PBE0 gives rhombohedral LiBi2NbO6 (R3) a calculated band-gap energy of 5.13 eV.
SCAN0 gives tetragonal ordered Cs0.25Rb0.25K0.5CaBi (I4mm) a calculated band-gap energy of 2.14 eV.
r²SCAN+rVV10 predicts that rhombohedral C4Cl3CoO4Ge (R3) has a calculated band-gap energy of 3.28 eV.
r²SCAN+rVV10 predicts that a sheet of CdSn5O6 (+1.6% biaxial strain in its plane) has a calculated band-gap energy of 1.88 eV.
HSE06 hybrid DFT predicts that orthorhombic Co3Zn2B2 (Cmmm) (antiferromagnetic order between adjacent (100) planes) has a calculated band-gap energy of 0.00 eV.
r²SCAN0 predicts that orthorhombic Sc2Se2Te (Immm) (+0.5% biaxial strain parallel to (001)) has a calculated band-gap energy of 2.38 eV.
r2SCAN meta-GGA predicts that tetragonal ordered Si0.25Ge0.75 (P-4m2) has a calculated band-gap energy of 0.54 eV.
HSE06+D3 predicts that H3Se2 (P1) (at 4 GPa) has a calculated band-gap energy of 2.79 eV.
DFT (PBEsol) gives hexagonal Pd3Sn (P6_3/mmc) (same cell size and shape as Ag3Sn) a calculated band-gap energy of 0.00 eV.
r2SCAN meta-GGA gives tetragonal LuB2C2 (P4/mbm) (shear strain of +3% between the [110] and [001] directions) a calculated band-gap energy of 0.00 eV. In experiments on unstrained LuB2C2 (phase not stated), the band gap is 0 eV (a metal, no gap).
HSE06+D3 predicts that tetragonal GeS2 (P4_2/nmc) (+1% strain applied along the [001] axis) has a calculated band-gap energy of 2.40 eV. Experiment gives unstrained GeS2 (phase not stated) a band gap of 3.4 eV.
vdW-DF-cx gives hexagonal MgTa4InC2 (P-6m2) (same cell size and shape as MgZr4InC2) a calculated band-gap energy of 0.00 eV.
DFT (PBEsol) predicts that monoclinic Ag2CuSiS2Se2 (C2) has a calculated band-gap energy of 0.00 eV.
r²SCAN+rVV10 gives triclinic C14H16Ag2N6O8 (P-1) (at a pressure of 4 GPa) a calculated band-gap energy of 2.59 eV.
HSE06 hybrid DFT gives orthorhombic LiHg2TlTe4 (Fmm2) a calculated band-gap energy of 0.82 eV.
GFN1-xTB (tight binding) gives rhombohedral GeC (R3m) a calculated band-gap energy of 3.61 eV.